Computed values

1. BiHgEuK (space group F-43m): r²SCAN+rVV10 on-site magnetic moment m_Eu 6.94 μ_B, on-site magnetic moment m_Bi -0.08 μ_B